Ba1 Bi2 Se4 [R3̄m] | G0W0@r2SCAN (with r2SCAN's spin-orbit coupling added) | calculated E_g^dir (G0W0+SOC) 0.64 eV | calculated difference between the direct and fundamental band gaps (G0W0+SOC) 0.00 eV
Ga2 Ge1 Se4 [P2₁] | G0W0@r2SCAN (with r2SCAN's spin-orbit coupling added) | calculated E_g^dir (G0W0+SOC) 2.51 eV | calculated difference between the direct and fundamental band gaps (G0W0+SOC) 0.38 eV
Mo2 O11 Ta2 [R3̄m] | G0W0@r2SCAN (with r2SCAN's spin-orbit coupling added) | calculated E_g^dir (G0W0+SOC) 4.45 eV | calculated difference between the direct and fundamental band gaps (G0W0+SOC) 0.02 eV
Rb2 Sn1 Te5 [I4/mcm] | G0W0@r2SCAN (with r2SCAN's spin-orbit coupling added) | calculated E_g^dir (G0W0+SOC) 1.16 eV | calculated difference between the direct and fundamental band gaps (G0W0+SOC) 0.02 eV
Ba1 Pb1 S2 [I4₁/amd] | G0W0@r2SCAN (with r2SCAN's spin-orbit coupling added) | calculated E_g^dir (G0W0+SOC) 2.04 eV | calculated difference between the direct and fundamental band gaps (G0W0+SOC) 0.01 eV
CdZn2BeTe4 [Pmn21] | G0W0@r2SCAN (with r2SCAN's spin-orbit coupling added) | calculated E_g^dir (G0W0+SOC) 2.59 eV | calculated difference between the direct and fundamental band gaps (G0W0+SOC) 0.00 eV
As1 Be1 Br1 Cl2 Mg2 [P3̄m1] | G0W0@r2SCAN (with r2SCAN's spin-orbit coupling added) | calculated E_g^dir (G0W0+SOC) 3.25 eV | calculated difference between the direct and fundamental band gaps (G0W0+SOC) 0.46 eV
lime (CaO) | G0W0@r2SCAN | calculated E_g^dir (G0W0+SOC) 6.90 eV | calculated difference between the direct and fundamental band gaps (G0W0+SOC) 0.45 eV
As1 Bi3 O6 [P2₁] | G0W0@r2SCAN (with r2SCAN's spin-orbit coupling added) | calculated E_g^dir (G0W0+SOC) 3.23 eV | calculated difference between the direct and fundamental band gaps (G0W0+SOC) 0.16 eV
Ga2AlAs3 [Pmn21] | G0W0@r2SCAN (with r2SCAN's spin-orbit coupling added) | calculated E_g^dir (G0W0+SOC) 1.92 eV | calculated difference between the direct and fundamental band gaps (G0W0+SOC) 0.00 eV
Be3 Cd4 S8 Zn1 [Pc] | G0W0@r2SCAN (with r2SCAN's spin-orbit coupling added) | calculated E_g^dir (G0W0+SOC) 3.72 eV | calculated difference between the direct and fundamental band gaps (G0W0+SOC) 0.00 eV
BiSc2SbO6 [R3] | G0W0@r2SCAN (with r2SCAN's spin-orbit coupling added) | calculated E_g^dir (G0W0+SOC) 4.78 eV | calculated difference between the direct and fundamental band gaps (G0W0+SOC) 0.10 eV
Cd2 Hg1 Te3 [Cc] | G0W0@r2SCAN (with r2SCAN's spin-orbit coupling added) | calculated E_g^dir (G0W0+SOC) 0.78 eV | calculated difference between the direct and fundamental band gaps (G0W0+SOC) 0.00 eV
Mg4Sn2Te3I6 [P-3m1] | G0W0@r2SCAN (with r2SCAN's spin-orbit coupling added) | calculated E_g^dir (G0W0+SOC) 1.28 eV | calculated difference between the direct and fundamental band gaps (G0W0+SOC) 0.49 eV
Li3 O4 Ta1 [I4̄3m] | G0W0@r2SCAN (with r2SCAN's spin-orbit coupling added) | calculated E_g^dir (G0W0+SOC) 7.13 eV | calculated difference between the direct and fundamental band gaps (G0W0+SOC) 0.00 eV
MgTe [F-43m] | G0W0@r2SCAN (with r2SCAN's spin-orbit coupling added) | calculated E_g^dir (G0W0+SOC) 3.86 eV | calculated difference between the direct and fundamental band gaps (G0W0+SOC) 0.00 eV
KBa(NH)(NH2) [P21/m] | G0W0@r2SCAN (with r2SCAN's spin-orbit coupling added) | calculated E_g^dir (G0W0+SOC) 2.93 eV | calculated difference between the direct and fundamental band gaps (G0W0+SOC) 0.00 eV
NiAs-type MgSe [P6₃/mmc] | G0W0@r2SCAN (with r2SCAN's spin-orbit coupling added) | calculated E_g^dir (G0W0+SOC) 4.02 eV | calculated difference between the direct and fundamental band gaps (G0W0+SOC) 0.02 eV
Bi1 O2 Rb1 [C2/c] | G0W0@r2SCAN (with r2SCAN's spin-orbit coupling added) | calculated E_g^dir (G0W0+SOC) 3.74 eV | calculated difference between the direct and fundamental band gaps (G0W0+SOC) 0.00 eV
Ga3 N3 O1 Zn1 [P1] | G0W0@r2SCAN (with r2SCAN's spin-orbit coupling added) | calculated E_g^dir (G0W0+SOC) 2.92 eV | calculated difference between the direct and fundamental band gaps (G0W0+SOC) 0.00 eV
O2 Sc2 Te1 [C2/c] | G0W0@r2SCAN (with r2SCAN's spin-orbit coupling added) | calculated E_g^dir (G0W0+SOC) 2.94 eV | calculated difference between the direct and fundamental band gaps (G0W0+SOC) 0.68 eV
Be2 Cl4 S3 Se3 Sn3 [P2/m] | G0W0@r2SCAN (with r2SCAN's spin-orbit coupling added) | calculated E_g^dir (G0W0+SOC) 2.18 eV | calculated difference between the direct and fundamental band gaps (G0W0+SOC) 0.31 eV
As1 S3 [P4₁32] | G0W0@r2SCAN (with r2SCAN's spin-orbit coupling added) | calculated E_g^dir (G0W0+SOC) 4.23 eV | calculated difference between the direct and fundamental band gaps (G0W0+SOC) 0.03 eV
Hg1 Na2 Po2 Sr2 Te1 [R3̄m] | G0W0@r2SCAN (with r2SCAN's spin-orbit coupling added) | calculated E_g^dir (G0W0+SOC) 1.76 eV | calculated difference between the direct and fundamental band gaps (G0W0+SOC) 0.00 eV